DFT results

Compound & System & Functional & Remark & Ti 2p3/2 core-level binding energy (CLBE, Fermi-level reference, aligned to one measured peak) [eV] \\
\hline
clean TiN(100) surface & surface Ti atom (bonded to 5 N, and to F of the adsorbate; 0.2 Å above the adsorbate-free surface's top heavy atom) beside the adsorbed product of the step WF6 → WF5* + F*, θ = 0.86 nm⁻² & PBEsol ΔSCF on r²SCAN+rVV10 geometries & its lab check passed, but had no case like this; the program warned about the relaxation's electronic state; its calibration, in a metal, may not carry over; the product may have lower forms & 455.47 \\
pristine C54 TiSi2(001) & surface Ti atom (bonded to 8 Si, and to S of the adsorbate; level with the adsorbate-free surface's top heavy atom) beside reacted SO2 (split into 2 × O (on Si and Ti) and S (on Si and Ti)), θ = 0.64 nm⁻² & PBEsol ΔSCF on r²SCAN+rVV10 geometries & its lab check passed, but had no case like this; the thin slab distorts; the surface is metastable, as it has a lower form; its calibration, in a metal, may not carry over; other products may be lower & 453.92 \\